Within HSE06 ΔSCF, a Si atom (bonded to 2 N at 1.75 to 1.78 Å and 2 Si at 2.32 to 2.33 Å; 1.2 Å into the Si from the interface) in a stack of Si$_4$O$_5$N$_2$ on (001)-oriented Si (remark: atoms' shifts narrowly missed their lab check; one small model of the interface; the frozen core made Si's shifts 12% too large in test molecules) is found to have an E$_B$ − ⟨E$_B$⟩ for Si 2p (average taken inside the Si layer) of 1.26 eV.